DFT results

compound & symmetry & system & method & maximum PM-phase persistent d-shell moment [μ_B] & instantaneous d-shell moment (maximum over sites) [μ_B] \\
\hline
monoclinic Fe5Ga & #12 & (100) face, 10.4 Å slab & PBEsol+DMFT & 2.602 & 2.794 \\